Calculated properties

Crystal & Method & Remark & Log10 of the forward rate constant in s⁻¹ (200 °C) & Log10 of the forward rate constant in s⁻¹ (300 °C) & Log10 of the forward rate constant in s⁻¹ (400 °C) & Log10 of the backward rate constant in s⁻¹ (300 °C, per site at unit coverages) \\
\hline
cyclo[C(CH$_{2}$CH$_{3}$)(SiH)CHCHCHCH]* -> cyclo[C(CH$_{2}$CH$_{3}$)(Si)CHCHCHCH]* + H* on Si-terminated NiSi$_{2}$(111) & harmonic transition-state theory on rev-vdW-DF2 & this method missed its lab check on barriers & 4.6 & 6.3 & 7.5 & 7.5 \\
SiH$_{2}$N(CH$_{3}$)$_{2}$_ads → SiHN(CH$_{3}$)$_{2}$_ads + H_ads on silicon-terminated TiSi$_{2}$(111) with the C54 structure & harmonic transition-state theory on rev-vdW-DF2 & this method missed its lab check on barriers & 6.4 & 7.6 & 8.4 & 7.7 \\